First-principles data

| formula | case | theory | remark | result |
|---|---|---|---|---|
| pristine AlN (10-10) facet | surface Al atom (bonded to 3 N, and to O of the adsorbate; level with the adsorbate-free surface's top heavy atom; Al-N 1.79 to 1.87 Å, Al-adsorbate O 2.02 Å; one of 2 alike) beside reacted dicobalt hexacarbonyl tert-butylacetylene (rearranged), θ = 0.59 nm⁻² | PBEsol ΔSCF on r2SCAN+rVV10 geometries | its lab check passed, but had no case like this; other products may be lower | core-level Al 2p3/2 binding-energy shift (relative to the substrate's own line) 0.71 eV |
| bare (1-102) surface of α-Al2O3 | surface Al atom (bonded to 5 O, and to O of the adsorbate; 0.3 Å below the adsorbate-free surface's top heavy atom; one of 2 alike) beside intact adsorbed acetylacetone (enol), θ = 0.82 nm⁻² | r2SCAN ΔSCF on r2SCAN+rVV10 geometries | at best metastable, as a reacted form is lower | core-level Al 2p3/2 binding-energy shift (relative to the substrate's own line) 0.15 eV; initial-state part of the Al 2p3/2 shift (relative to the substrate's own line) 0.00 eV; final-state (screening) part of the Al 2p3/2 shift (relative to the substrate's own line) 0.15 eV |